Calculated properties

A Ga atom (bonded to 4 O; 2.04 Å from the defect) at an O vacancy (charge +2; the missing O was bonded to 2 In and 1 Ga; nearest metals Ga at 2.0 Å, In at 2.4 Å, Zn at 2.8 Å, Ga at 2.8 Å and In at 2.8 Å) in amorphous InGaZnO4 of low density (4.75 g/cm³) was studied in LAK on r²SCAN geometries (remark: such values missed their lab check; a learned potential made the glass; includes a lasting rearrangement of the glass), where its ⁷¹Ga quadrupolar coupling constant C_Q equals -10.0 MHz.